Calculated properties

Calculations on gaseous [GaF3]2 (name: gallium trifluoride dimer) with ωB97X-D3(BJ) yield a Hirshfeld charge on each Ga atom of 0.73 e, a least positive Hirshfeld charge on one F atom of -0.28 e and a most positive Hirshfeld charge on one F atom of -0.18 e.